Calculated properties

| Crystal | Space group | Functional | Result | experimental value |
|---|---|---|---|---|
| triclinic C12H4N2S2 | P-1 | r2SCAN+rVV10 | formation enthalpy 0.27 eV per atom | - |
| Y2S | P4/nmm | hybrid DFT (HSE06) | calculated electronic band gap 0.00 eV | - |
| cubic Ca1 La1 Pd1 Pt1 | F-43m | DFT (r2SCAN) | lightness (L*) 76; a* value -6; color parameter b* 9; metric chroma C*ab 11 | - |
| Rb3Na2CeF9 | P-3m1 | DFT (r2SCAN) | effective mass of holes in the a–b plane 5.5 m_0 | - |
| tetragonal Fr3 Rb1 S2 | P-4m2 | r2SCAN + SOC | spin-splitting energy ΔE (VB) 2 meV; spin-splitting parameter α of the valence band 0.07 eV Å; energy separation of the spin-split conduction bands 0.00 meV | - |
| Li3Ru2O6 | C2/m | DFT (r2SCAN) | principal EFG component Vzz at the Ru site 7.34 ×10²¹ V/m²; asymmetry parameter η of the Ru EFG tensor 0.57; Ru quadrupolar coupling constant CQ (absolute value) 81.7 MHz; position of the highest-frequency peak in the ruthenium NQR spectrum 23.2 MHz | - |
| K2B12F12·2H2O | P21/c | DFT (r2SCAN) | O 2p orbital occupancy per atom 5.0; centre of gravity of the occupied O 2p states with respect to the top of the valence band -3.91 eV; F 2p orbital occupancy per atom 5.5; centre of gravity of the occupied F 2p states with respect to the top of the valence band -5.11 eV | - |
| orthorhombic In1 La6 Mg5 | Cmmm | DFT (r2SCAN) | ρ × λ (worst axis) 24.5 ×10⁻¹⁶ Ω m² | - |
| rhombohedral Na1 O8 Rh3 Tl2 | R3m | DFT (r2SCAN) | fraction of incident sunlight absorbed by an opaque specimen 72 %; daylight transmission at 10 nm thickness 69 %; bandwidth of hyperbolic dispersion 0.00 eV; average interband ε₂ between 800 and 2500 nm 12 | - |
| hexagonal Ge1 Hf1 Zr1 | P-62m | DFT (r2SCAN) | V/N 19.8 Å3/atom | - |
| orthorhombic Au2 S1 | Cmcm | DFT (r2SCAN) | energy above the convex hull 78 meV per atom; cohesive energy per atom 3.30 eV per atom; ρ_calc 9.88 g cm⁻³; heat of formation with spin-orbit effects included -0.014 eV per atom | Au2 S1 (cubic, Pn-3m): density = 11 g/cm³ (298 K) |
| orthorhombic Au1 Sr1 Te3 Y1 | Pnma | r2SCAN+rVV10 | principal EFG component Vzz at the Sr site 2.80 ×10²¹ V/m²; asymmetry parameter η of the Sr EFG tensor 0.75; Sr quadrupolar coupling constant CQ (absolute value) 20.6 MHz; position of the highest-frequency peak in the strontium NQR spectrum 3.28 MHz; principal EFG component Vzz at the Y site -2.10 ×10²¹ V/m²; asymmetry parameter η of the Y EFG tensor 0.36 | - |